Calculated properties

DFT-r2SCAN run on F on N's site with added H near the interface of Si3N4 on the polar faces of GaN, 1.2 Å into the GaN from interface 1, the Ga face, (0001), of GaN against Si3N4 (remark: one site in one model; a metastable level in HSE06; its depth differs with its charge; the same calculation in HSE06 missed its lab check) finished: (+3/+2) charge transition level above the VBM of GaN = 1.75 eV, (+2/+1) charge transition level above the VBM of GaN = 1.25 eV
RPBE run on single Ag adatom at an A step (with a square microfacet) of Hf(0001) (remark: the program warned about an electronic state; the slab's magnetism may be an artefact) finished: adsorption energy difference between the foot of the step and the terrace (step minus terrace, negative if the step is favored) = -0.234 eV
RPBE//rev-vdW-DF2 run on SiH2Cl2(a) → SiH2Cl(a) + Cl(a) on Si-terminated t-WSi2(112) predosed to a coverage of 12.9 O atoms/nm², 1.24 nm² cell (remark: the surface itself rearranges; the barrier may be too high, as the path starts above the reactants' lowest state; the layer rearranges into a higher form than its reference, and a lower one may exist; may include a further rebuilding of the surface; the reactant is unbound in this method, so this means little) finished: activation energy from the adsorbed reactant = 2.79 eV
DFT-r2SCAN run on pristine W(110) after an uptake of 7.1 Cl atoms nm⁻², recoil ejection of WCl2 from the surface, kick along the outward normal to the group WCl2 as a whole with ligands that it shared with its neighbours, which has 10 W-W and 4 Cl-W bonds to the surface and whose W lies 1.93 Å below the highest atom, 0.85 nm² cell at 0 K (remark: this method missed its lab check on differences between elements' cohesive energies) finished: unrelaxed removal energy of neutral WCl2 (all atoms fixed) = 12.39 eV
ωB97M-V/SMD//B3LYP-D4 with 12 explicit outer waters run on [Hg(C2H7NO)2]²⁺ dissolved in water, roughly seesaw, singlet, ligand bound by 2 alcohol OH and 2 amine N, protonated at coordinated alcohol O ×2; ligand, in any protonation state: ethanolamine finished: summed IAO partial charge of the outer waters = 0.19 e
DFT-HSE06 run on H interstitial near the interface of pseudomorphic In0.5Ga0.5P with GaAs(001), 5.3 Å into the In0.5Ga0.5P from interface 1, bonded to 1 P at charge +1, bonded to 1 Ga at charge -1 (remark: one site in one model; its depth differs with its charge; this method missed its lab check; includes rebonding) finished: configuration coordinate displacement ΔQ for the +1/-1 transition = 10.5 amu^½ Å
rev-vdW-DF2 run on reaction CH3CH(CH2)CH3* → CH3C(CH2)CH3* + H* on Al-terminated θ-CuAl2(001) precovered with 2.7 (Cp) per nm², 1.83 nm² cell (remark: not checked against measurements; the layer rearranges into a higher form than its reference, and a lower one may exist) finished: energy of reaction with all species adsorbed separately = -0.08 eV
RPBE run on a regular Si-O bond near the interface of SiO2 on the polar faces of 4H-SiC (model 3), 0.2 Å into the amorphous SiO2 from interface 1, the Si face, (0001), of 4H-SiC against SiO2, total charge 0, reaction: Si-O + H2O → Si-OH + H-O (remark: one path at one site in one model; not checked against measurements) finished: reaction energy = -0.34 eV